AuAg3 (0001) (space group P6_3/mmc), 4.7 Å slab / revPBE (remark: doubtful: it includes the strain energy of another functional's geometry) / surface energy per unit area 0.5 J m⁻²
ordered SnS0.5Te0.5 (11-20) (space group R-3m), 4.3 Å slab / DFT (PBE) / CBM depth below vacuum 3.6 eV
YRu3B2 (space group P6/mmm) / r2SCAN meta-GGA / electronic DOS in a window of about ±0.4 eV centered on the Fermi energy 0.632 states/eV per atom
Zn5S2Se2Te (space group R3m) / Stillinger-Weber (force field) / volume per atom 23 A^3/atom
ordered Si0.5Ge2.5N4 (space group Pm) / PET-OMat-S (machine-learned potential) / E_form -0.3 eV/atom
Ge2Si (space group I4/mmm) / LDA (VWN) (remark: doubtful: the k-mesh, or the interpolation on it, may be too coarse) / electronic DOS in a window of about ±0.2 eV centered on the Fermi energy 0.444 states/eV per atom / mean Fermi speed 11.08 10⁵ m/s
TaWMo (010) (space group Fmm2), 9.1 Å slab / DFT (PBEsol) / electronic DOS in a window of about ±0.2 eV centered on the Fermi energy 0.795 states/eV per atom
RhGe, (001) film, about 10 Å thick, with Sb for the outermost Ge / WC / calculated band-gap energy 0.0 eV
BeGeAs2 (space group R3m) / r2SCAN meta-GGA (remark: doubtful: it includes the strain energy of another functional's geometry) / E_form -0.2 eV/atom
Zr2CN (space group P-3m1), B incorporated on the C sublattice (site 2 of 2), 1 of 9 replaced / DFT (PBE) / electronic DOS in a window of about ±0.4 eV centered on the Fermi energy 0.239 states/eV per atom
CaSiGe (space group R3m) / r2SCAN meta-GGA / unit-cell edge length a 3.901 Å / cell length c 15.80 Å
BaCu3Ga4 (space group P4/mmm), neutral Cu vacancy (5-fold site), 32-atom cell, from the pure elements / DFT (PBEsol) (remark: doubtful: it includes the strain energy of another functional's geometry) / ΔEf 0.2 eV
HfTaS2Se2 (space group Pm), ultrathin sheet, 1L nanosheet / PBE+D3(BJ) / electronic DOS in a window of about ±0.2 eV centered on the Fermi energy 0.353 states/eV per atom
Ge5Si2C3 (11-20) (space group R3m), 5.2 Å slab / DFT (PBE) / vacuum work function 4.6 eV
In10AlGaTe12, ultrathin sheet / r2SCAN meta-GGA / calculated band-gap energy 1.8 eV
MnNi3Al4 (space group P4/mmm), Ge substituting for Al (8-fold site), 25% Ge / DFT (PBEsol) / unit-cell edge length a 2.853 Å / cell length c 11.88 Å / mean dopant–neighbour distance over the 8 closest atoms 2.486 Å / change in average atomic volume 1.241 %